- a-In–Ga–Zn–O with cation ratio In:Ga:Zn = 3:1:2, In atom (bonded to 6 O; 3.43 Å from the defect) at interstitial H (charge -1; as H on metal; nearest metals Zn at 1.7 Å, In at 1.9 Å, Ga at 2.4 Å, Zn at 3.2 Å and In at 3.3 Å): LAK on r2SCAN geometries (remark: such values missed their lab check, which had only other elements; a learned potential made the glass; usually not the lowest form at this charge) quadrupole coupling C_Q of ¹¹⁵In 171 MHz
- a-InGaZnO4 at a low density of 4.75 g/cm³, O atom (of those within 4 Å) whose 1s level changes most at an O vacancy holding one H (charge +1): r2SCAN ΔSCF (remark: not checked against measurements; a learned potential made the glass; without the cell's charged background, about 0.2 eV higher per unit of positive charge; some sites include a lasting rearrangement of the glass) core-level O 1s binding-energy shift (relative to its element's mean in the defect-free film, mean over 23 sites) 0.28 eV, core-level O 1s binding-energy shift (relative to its element's mean in the defect-free film, lowest of 23 sites) -0.29 eV, core-level O 1s binding-energy shift (relative to its element's mean in the defect-free film, highest of 23 sites) 0.83 eV, core-level O 1s binding-energy shift (relative to its element's mean in the defect-free film, mean over the 3 sites where it's bonded to 2 In and 1 Ga) 0.33 eV, core-level O 1s binding-energy shift (relative to its element's mean in the defect-free film, mean over the 3 sites where it's bonded to 2 In, 1 Ga and 1 Zn) 0.64 eV, core-level O 1s binding-energy shift (relative to its element's mean in the defect-free film, mean over the 3 sites where it's bonded to 2 In and 1 Zn) 0.14 eV
- w-CoO(0001) with a bridging OH density of 5.7 × 10¹⁴ cm⁻² (Co native oxide model), reaction O-H* + Hf(NEtMe)4 → O-Hf(NEtMe)3* + HNEtMe (Hf(NEtMe)4 = tetrakis(ethylmethylamido)hafnium), 1.40 nm² of surface per supercell: optB88-vdW//r2SCAN+rVV10 (remark: not checked against measurements; this method nearly closes the oxide's gap) reaction energy (from the separated reactants to the adsorbed products) -3.16 eV, reaction energy (from the separated reactants to the separated products) -2.41 eV, desorption energy of the gaseous product 0.75 eV
- α-cristobalite SiO2(101) with 4.9 single silanols per nm², C atom (in a molecule with no bond to the surface; bonded to 2 O and C) of intact adsorbed EtCOOH, coverage 0.61 per nm²: r2SCAN ΔSCF on r2SCAN+rVV10 geometries (remark: not checked against measurements) core-level C 1s binding-energy shift (relative to C bonded to 2 O and C in gaseous EtCOOH) -0.09 eV, initial-state part of the C 1s shift (relative to C bonded to 2 O and C in gaseous EtCOOH) 0.84 eV, final-state (screening) part of the C 1s shift (relative to C bonded to 2 O and C in gaseous EtCOOH) -0.93 eV